Lu2S2Te [Immm]
functional: DFT-r2SCAN
hole conductivity effective mass (directional harmonic mean): 0.333 m_e